Computed values

According to PBEsol on HSE06 geometries, a Si dangling bond (backed by three N) with Sb in place of the Si (charge -2; 6.5 Å into the amorphous Si3N4 from the interface; nearest its centre are Sb at 0.0 Å, N at 2.1 Å and N at 2.2 Å) in a stack of SiO₂/Si₃N₄ (remark: atoms' shifts narrowly missed their lab check; one small model of the interface; the defect has rebonded away from its first site) has an initial-state ΔBE(N 1s) due to the defect (single atom, lower ΔBE of 2 site types 3.6 Å from defect center) of -2.41 eV, a defect-induced initial-state N 1s binding-energy shift for one atom 3.6 Å from the defect center (higher-valued of 2 site types at that distance) of -0.96 eV and a defect-induced initial-state ΔE_B(Si 2p) for one atom at a distance of 3.8 Å from the defect center of -1.50 eV.
According to PBEsol on HSE06 geometries, an N vacancy (charge -1; 2.3 Å into the amorphous Si3N4 from the interface at the N face (000-1) of Al0.25Ga0.75N; nearest its centre are H at 1.2 Å, N at 1.8 Å and Si at 2.0 Å) in a stack of Al₀.₂₅Ga₀.₇₅N/Si₃N₄ heterostructure formed on the polar surfaces of Al₀.₂₅Ga₀.₇₅N (remark: atoms' shifts narrowly missed their lab check; one small model of the interface; includes a wider rearrangement of the stack; a bond of the stack has broken; a lower structure may be missing) has a defect-induced initial-state N 1s binding-energy shift for one atom 3.6 Å from the defect center (higher-valued of 2 site types at that distance) of -0.19 eV and a defect-induced initial-state ΔE_B(Si 2p) for one atom at a distance of 3.7 Å from the defect center of -1.00 eV.
At the PBEsol on HSE06 geometries level, an N dangling bond (backed by two Si) with added F (charge 0; 5.0 Å into the amorphous Si4O5N2 from the interface; nearest its centre are N at 0.7 Å, F at 0.7 Å and Si at 2.1 Å) in a stack of Si(001)–Si₄O₅N₂ interface (remark: atoms' shifts narrowly missed their lab check; one small model of the interface) shows a defect-induced initial-state ΔE_B(N 1s) for one atom at a distance of 0.7 Å from the defect center of 1.95 eV, a defect-induced initial-state Si 2p binding-energy shift averaged over 2 atoms 2.1 Å from the defect center of 0.13 eV, a defect-induced initial-state ΔE_B(O 1s) for one atom at a distance of 2.8 Å from the defect center of 0.11 eV, a defect-induced initial-state ΔE_B(N 1s) for one atom at a distance of 2.8 Å from the defect center of 0.01 eV, a defect-induced initial-state ΔE_B(O 1s) for one atom at a distance of 3.0 Å from the defect center of 0.04 eV and a defect-induced initial-state ΔE_B(O 1s) for one atom at a distance of 3.1 Å from the defect center of 0.09 eV.